First-principles data

Formula	Symmetry	System	Functional	Result
SnKP	P3m1	-	HSE06	calculated lowest direct bandgap 1.53 eV
SrPt2Al2	I4/mmm	wavelength: 633, thickness: 10	PBEsol	C* (CIE L*C*h) 22; flat-surface solar absorptance 31 %; visible light transmission (VLT) at 10 nm film thickness 39 %; width of the hyperbolic energy window 0.00 eV; reflectance difference between polarizations at 633 nm 8 points; ⟨σ_abs⟩/V over the 400–700 nm band for a small sphere in H₂O 29.0 μm² per μm³
diamminecadmium chloride	C2/m	-	HSE06	calculated lowest direct bandgap 5.09 eV
Ba5H2S2I4	Cmcm	-	r²SCAN	mean atomic volume 36.7 Å³/atom
RhCo2GdB2	Cmmm	-	r²SCAN	ΔE vs. competing phases 31 meV per atom; DOS at the Fermi level 0.29 per eV per atom
KB4N4	P-6m2	-	r2SCAN, for the best-conducting or the mean polarisation	threshold energy for interband transitions to give ε″ = 1 (most conductive or averaged polarisation) 5.31 eV; lowest plasmon energy (best-conducting or mean polarization) 1.77 eV
LiBaIrH6	F-43m	-	r²SCAN	enthalpy of formation -0.49 eV atom⁻¹
half-Heusler BiNiSc	F-43m	-	HSE06	calculated energy gap 0.26 eV